Rh2Mo (space group Cmcm, orthorhombic); the RPA on formation and cohesion (on r2SCAN's orbitals); RPA-calculated E_form: -0.25 eV atom⁻¹; RPA cohesive energy: 6.13 eV atom⁻¹